Computed values

Q: What does DFT (PBEsol) give for Mg$_5$Co$_9$P$_7$ (space group P$\bar{6}$) (+1% [0001] uniaxial strain)?
A: The cell volume per atom is 12.2 Å³/atom.

Q: What does GW (G0W0@PBE) give for SiGe (space group Cm)?
A: The theoretical minimum direct energy gap is 1.471 eV.

Task: estimate the PET-OMAD-S (machine-learned potential) result for GaAlBi$_2$ (space group P3m1) (under biaxial strain of +1% in the (0001) plane).
Answer: cell volume per atom 32.3 Å³/atom

Task: estimate the DFT (LDA) result for Ti4FeS8 (space group C2/m).
Answer: density of electronic states g(E) within roughly 0.4 eV on either side of the Fermi level 0.536 states/eV per atom

Q: What does DFT (LDA) give for alpha-tin(II) oxide (under biaxial strain of +1.6% in the (100) plane) (remark: doubtful: the gap is so narrow that the bands may be crossed or inverted)?
A: The theoretical minimum direct energy gap is 1.919 eV.
Experimentally, unstrained SnO (P4/nmm) has a smallest direct gap of 2.27 eV.

Task: estimate the DFT (PBEsol) result for Y2Sc2InN5 (space group I4mm).
Answer: cell length a 3.310 Å, lattice constant c 23.39 Å, crystal density 5.865 g/cc, mean NN distance 2.268 Å, smallest first-neighbour distance of nitrogen 2.191 Å and maximum distance from N to its first-shell neighbors 2.559 Å

Q: What does PBE+U give for Bi$_2$FeAlO$_6$ (space group P4/mmm) (external pressure of 3 GPa)?
A: The density of electronic states g(E) within roughly 0.2 eV on either side of the Fermi level is 0.043 states/eV per atom and the spin polarisation of the electronic states near the Fermi level is 43.44 %.

Q: What does PBE+D3(BJ) give for hexagonal Br2 In1 P2 V1 (space group P-6m2) (under uniaxial strain of -3% in the [1-100] direction)?
A: The mean transverse normal strain is 0.951 %.

Q: What does PET-OMat-S (machine-learned potential) give for BaCd2S3 (space group Cmmm) (at 4 GPa)?
A: The cell volume per atom is 25.9 Å³/atom.

Task: estimate the PBE0@PBE result for α-anhydrous magnesium sulfate (-2.25% [010] uniaxial strain).
Answer: theoretical band gap 8.76 eV

Q: What does PBE+D3(BJ) give for Cu$_3$PAs (space group Pmm2)?
A: The density of electronic states g(E) within roughly 0.2 eV on either side of the Fermi level is 0.488 states/eV per atom.

Q: What does PBE+D3(BJ) give for Hf$_2$ZrSSe$_5$ (space group P3m1)?
A: The formation energy from the elements is -1.39 eV/atom.